Calculated properties

## Pd2B (No. 140)
MS-B86bl results
DOS near E_F (about ±0.4 eV): 0.377 states/eV per atom

## Au2Cu7Sn3 (No. 156)
vdW-DF-cx results
DOS near E_F (about ±0.4 eV): 0.333 states/eV per atom